Simulation summary

crystal & space group & case & functional & remark & result \\
\hline
BaCuSF & P4/nmm & F vacancy & r2SCAN with HSE06 band edges & - & (+/0) CTL above the VBM 1.97 eV; (+/0) CTL below the CBM 0.80 eV \\
ScTiSbO6 (0001) & P-31c & outermost layer half a layer of Sc, subsurface 3 O, from the bulk band edges & HSE06 hybrid DFT & - & ionization potential (IP) 9.49 eV \\
sodium yttrium bromide (Na3YBr6) & P2_1/c & (10-1)-oriented surface, outermost layer Br, subsurface Br, Br and Na, from the bulk band edges & HSE06 hybrid DFT & - & ionization potential (IP) 8.04 eV \\
CdMoTeO6 & P-42_1m & interstitial O (O_{i}) & r2SCAN+rVV10 with HSE06 band edges & - & (2+/+) CTL above the VBM 1.08 eV; (2+/+) CTL below the CBM 3.24 eV; (+/0) CTL above the VBM 1.30 eV; (+/0) CTL below the CBM 3.02 eV; (0/2−) CTL above the VBM 2.13 eV; (0/2−) CTL below the CBM 2.19 eV \\
BiO(IO3) & Pca2_1 & missing Bi atom (v_{Bi}), host decomposition products as atomic reservoirs & r2SCAN+rVV10 with HSE06 band edges & - & formation energy (EF = Eg/2) 2.01 eV \\
Tb2CuGe4O12 & P-1 & (110) surface, ending in O over GeO, O and O, from the bulk band edges & HSE06 hybrid DFT & 4f levels left out & ionization potential (IP) 8.07 eV \\
lead zirconium titanium oxide (Pb4ZrTi3O12) & I4mm & interstitial Pb (Pb_{i}) diffusion, ion charge: 2, path: the easiest that leads in all three directions & r2SCAN on a learned potential's paths & - & energy barrier for 3D migration 0.75 eV \\
Pr2O2Te & I4/mmm & missing Te atom (v_{Te}) & r2SCAN with HSE06 band edges & further charges may be stable; 4f levels left out & (2+/+) CTL above the VBM 1.65 eV; (2+/+) CTL below the CBM 0.71 eV; (+/0) CTL above the VBM 2.11 eV; (+/0) CTL below the CBM 0.26 eV \\
strontium magnesium arsenide (Sr2MgAs2) & Cmc2_1 & As-site C (C_{As}), site 4a: 0 0.17 0.73 & r2SCAN+rVV10 with HSE06 band edges & - & emission bandwidth at 300 K for electron capture by a center of charge 0 0.35 eV \\
pyrope (Mg3Al2Si3O12) & - & Al-site Be (Be_{Al}) & HSE06 hybrid DFT & further charges may be stable & (0/−) CTL above the VBM 0.86 eV; (0/−) CTL below the CBM 6.19 eV \\
Pd3As & I-4 & - & r2SCAN meta-GGA & - & volume 15.3 A^3/atom \\
TaxW1−xSe2 (x = 0.5) & P6_3/mmc & statistically disordered mixed crystal & r2SCAN+rVV10 & - & ΔE_mix 11.9 meV atom⁻¹; alloy interaction parameter 0.143 eV per shared site; net spin magnetic moment per atom 0.00 μB/atom; density 8.79 g/cm^3; relative excess volume V^E/V_Vegard -0.6 % \\
barium titanium oxide (Ba2TiO4) & P2_1/c & interstitial Ti (Ti_{i}) & r2SCAN with HSE06 band edges & - & emission bandwidth at 300 K for electron capture by a center of charge +4 0.62 eV \\
CdS1−xTex (x = 0.1) & P6_3mc & statistically disordered mixed crystal & r2SCAN+rVV10 & - & ΔE_mix 10.6 meV atom⁻¹; alloy interaction parameter 0.237 eV per shared site; density 4.95 g/cm^3; relative excess volume V^E/V_Vegard -0.2 % \\
VSe4 & C2/c & (010) surface, ending in Se over 2 Se, from the bulk band edges & r2SCAN+rVV10 & - & ionization potential (IP) 4.83 eV \\
magnesium tungsten nitride (Mg3WN4) & Pmn2_1 & W-on-N antisite defect (W_{N}), under growth conditions most conducive to the defect, on the 2a site at (0, 0.83, 0.14) & r2SCAN with HSE06 band edges & further charges may be stable & formation energy (EF = Eg/2) 6.89 eV \\